DFT results

Ge (P6₃/mmc) by SCAN → density of electronic states g(E) within roughly 0.2 eV on either side of the Fermi level 0.412 states/eV per atom, Fermi-surface average of vF 13.31 10⁵ m/s
WMoGeSi₃(110) surface (P4mm), d_slab = 6.9 Å by PBE → density of electronic states g(E) within roughly 0.2 eV on either side of the Fermi level 0.679 states/eV per atom
NbWS₄ (Pm), atomically thin sheet, 4-layer slab by LDA → density of electronic states g(E) within roughly 0.2 eV on either side of the Fermi level 0.480 states/eV per atom
TaN, slab model of the (11-20) surface, approximately 10 Å thick, with V on the outermost Ta sites by PBE → density of electronic states g(E) within roughly 0.2 eV on either side of the Fermi level 0.272 states/eV per atom, spin polarisation near the Fermi level -0.88 %, highest spin moment of any atom 1.252 μB